{"compound": "InGaZnO4 in the amorphous state", "system": "Ga atom (bonded to 5 O; 3.94 Å from the defect) at an O vacancy holding one H (charge +1; as H on metal; the missing O was bonded to 2 In and 1 Ga; nearest metals Ga at 1.9 Å, In at 2.1 Å, In at 2.7 Å, In at 3.5 Å and In at 3.6 Å)", "method": "r2SCAN meta-GGA", "remark": "not checked against measurements; a learned potential made the glass; without the cell's charged background, about 0.2 eV higher per unit of positive charge; with the core hole its sign may differ", "Ga 1s binding energy shift in the initial-state approximation, relative to the Ga mean in the pristine film [eV]": 0.02, "initial-state ΔBE(Ga 1s) vs. the same atom without the defect [eV]": -0.01}